Computed values

crystal	system	theory	remark	result
initially bare α-Al2O3(0001), after replacing 5.1 O per nm² by S	surface unit cell of 1.37 nm²	HSE06//r2SCAN+rVV10	a rebuilt layer, which a real surface needn't reach	ΔV_vac relative to the unmodified surface, referenced to the bulk-like potential in the slab interior 2.28 eV
O₃ on bare t-W₂N(001) (β-Mo₂N structure type)	not dissociated, surface concentration 0.68E14 cm-2	r2SCAN+rVV10	the surface is metastable, as it has a lower form; at best metastable, as a reacted form is lower in r2SCAN+rVV10	energy cost of deforming the surface to its adsorbed geometry 0.38 eV; adsorbate preparation energy 1.41 eV; interaction energy (E_int) of the distorted fragments, adsorbate and surface -7.56 eV; E_ads,nl (nonlocal dispersion part of the adsorption energy) -0.28 eV; ΔZPE_ads 0.02 eV; top harmonic vibrational wavenumber of the adsorbate 792 cm^-1
La₂Si₂O₇ glass	reaction Si-O + HBr → Si-Br + H-O of one molecule with one Si-O bond, reacted structure, one 1.63 Å bond chosen as representative, attacked Si (4 O), leaving O (1 Si, 2 La, at 103° and 134° to the bond)	r2SCAN+rVV10	a learned potential made the glass; other bonds change too; the molecule splits at another bond first	attacked-Si Bader charge 3.12 e; leaving O Bader charge -1.30 e; Bader charge of the bromine from the molecule -0.73 e; net Bader charge on the transferring H 0.59 e
the aqueous cleavage of the Si-N bond of Si(NH2)3-NH2 (a cluster model of silicon nitride) by H3PO4	4 further explicit waters, etchant at 1 mol/L, an alternative to the lowest path found, associative path	LC-ωPBE-D3(BJ)/SMD//B3LYP-D4	this method missed its lab check; rough, as a constrained structure stands in for a saddle; ωB97M-V's Si-N barriers are far below those from measured etch rates	Gibbs free energy barrier at 25 °C (largest rise from the reactants or any preceding minimum) 56.7 kJ mol⁻¹